Simulation summary

Formula	Space group	Method	Result
Hf2(CN2)N2	P-3m1	r²SCAN	high-frequency relative permittivity 5.95; ionic permittivity 11.4; refractive index 2.44; double refraction 0.335; sub-bandgap reflectance 0.175; αe 12.8 Å³ per formula unit
K3MoO(SH)S3	Pmn21	HSE	high-frequency relative permittivity 3.42; refractive index 1.85; double refraction 0.120; sub-bandgap reflectance 0.089; αe 25.7 Å³ per formula unit
Cs2LiPO4	Cmc21	r²SCAN	high-frequency relative permittivity 2.65; ionic permittivity 4.76; refractive index 1.63; double refraction 0.017; sub-bandgap reflectance 0.057; αe 12.0 Å³ per formula unit
YSb3O9	Cmcm	r²SCAN	high-frequency relative permittivity 3.89; ionic permittivity 10.3; refractive index 1.97; double refraction 0.045; sub-bandgap reflectance 0.107; αe 19.3 Å³ per formula unit